Computed values

α-cristobalite SiO2(101) surface with 4.9 single silanol groups per nm², band of the Si-O stretch of OH bonded to Hf and Si (mixed with the motion of the slab's own bonds; one mode per cell) at the reacting site after the step O-HfCl3* + NH3 → O-HfCl2(NH2)* + HCl (earlier: HfCl4 binds at O-H and loses Cl as HCl), cell covering 1.6 square nanometres | r2SCAN+rVV10 (remark: not checked against measurements; the product may have lower forms) | integrated IR absorption intensity per cell, polarised along the surface normal: 57 km/mol
polar orthorhombic ZrO2 (space group 29) with cation-site Co at 3.12% and compensating O vacancies on 1.56% of the O sublattice, fully relaxed, one Zr31CoO63 SQS, lowest unconstrained polarization switching pathway found for 32 f.u. | r2SCAN+rVV10 | average volume per cation in the transition-state structure: 33.83 Å³ | theoretical energy band gap (at the transition state): 2.31 eV
hydrogen-terminated silicon (100)-(2×1) with one hydrogen atom at each end of every dimer, gain peak (mostly the rock of CH3 bonded to C) in the infrared difference spectrum (after less before, reacting groups only, field normal to the surface, 20 cm-1 line width) of the step Si-H* + Hf(NEtMe)4 → Si-NEtMe* + HfH(NEtMe)3, cell covering 1.2 square nanometres | r2SCAN+rVV10 (remark: the product may have lower forms) | harmonic vibrational frequency: 1017 cm⁻¹
ruthenium (10-15) surface with adsorbed HCOO, 1.35 nm² of surface per periodic cell | rev-vdW-DF2 (remark: a forced packing, past saturation) | work function for an areal density of 11.8 adsorbates per nm²: 7.06 eV | mean Bader charge per adsorbate at 11.8 per nm²: -0.49 e
Al2I6(s), molecular solid, P21/c, 2 f.u. per primitive cell | rev-vdW-DF2 | crystal density: 4.154 g/cm3 | cell edge length parallel to the unique axis: 6.018 Å | lowest optical phonon frequency ω_opt(Γ): 21 cm⁻¹
amorphous phase of InGaZnO4 (270 K/ps quench), O atom (bonded to 2 In, 1 Ga and 1 Zn at 1.89 to 2.33 Å), quenched, defect-free, sample ID 4 | HSE06 on r2SCAN geometries (remark: such values missed their lab check; a learned potential made the glass) | oxygen-17 quadrupolar coupling C_Q: 3.17 MHz
bare W(110), reaction Hf(NMe2)4 → C8H23HfN4* + H* (by C-H scission; Hf(NMe2)4 = tetrakis(dimethylamido)hafnium) at a full inhibitor layer of trimethoxy(propyl)silane (bound by Si(nPr)(OMe)3 → SiC5H13O2* + CH2O* + ½ H2; 2.0 per nm²), less one molecule per cell,, 1.48 nm² cell | optB88-vdW//r2SCAN+rVV10 (remark: not checked against measurements; the reference layer relaxed to a lower form) | ΔETS (vs. separated reactants): -1.43 eV | transition-state energy relative to the adsorbed state: 0.46 eV | transition-state energy difference between the inhibited and uninhibited surfaces (inhibited − uninhibited, each at its best site): 1.49 eV | reaction energy with the products still adsorbed, referenced to the separated reactants: -2.65 eV
loss of one H atom from adsorbed CH3CH2CH to the Mo(110) surface, leaving CH3CH2C* and H* | optB88-vdW//rev-vdW-DF2 (remark: the same calculation in rev-vdW-DF2 missed its lab check) | energy barrier for the surface reaction from the adsorbed initial state: 0.19 eV
reaction Si2HCl5⁺(g) → SiCl3(g) + SiHCl2⁺(g), parent molecule: pentachlorodisilane | ωB97M-V//ωB97X-D3(BJ) (remark: not checked against measurements) | dissociation energy at 0 K: 1.30 eV
slab model of the orthorhombic Pca21 ZrO2 (011) surface (free-standing, 8 cation layers), polar c axis, coverage of 5 H2O per 38 Å² on each face | r2SCAN+rVV10 (remark: not checked against measurements) | effective co-ordination number of cation layer 1, counting inwards from the face with positive bound polarisation charge: 6.5 | effective co-ordination number of cation layer 2, counting inwards from the face with positive bound polarisation charge: 6.8 | effective co-ordination number of cation layer 3, counting inwards from the face with positive bound polarisation charge: 6.5 | effective co-ordination number of cation layer 4, counting inwards from the face with positive bound polarisation charge: 6.5 | effective co-ordination number of cation layer 5, counting inwards from the face with positive bound polarisation charge: 6.4 | effective co-ordination number of cation layer 6, counting inwards from the face with positive bound polarisation charge: 6.5
gas-phase reaction BH2F → BF + H2 | transition-state theory on ωB97M-V//PBE0-D3(BJ) with Lindemann falloff (remark: this method missed its lab check on main-group rates) | log10 of the rate coefficient in s⁻¹ at 300 °C with N2 as bath gas at 100 Pa: -24.9
initially clean AlN(10-10) with 1.1 nm⁻² of N replaced, each by 3 Br, reaction N(surface) + 3 HBr(g) → 3 Br(surface) + NH3(g), simulation cell with a 0.93 nm² cross-section parallel to the surface | HSE06//r2SCAN+rVV10 (remark: not checked against measurements) | mean ΔE_rxn from zero up to this coverage: -4.69 eV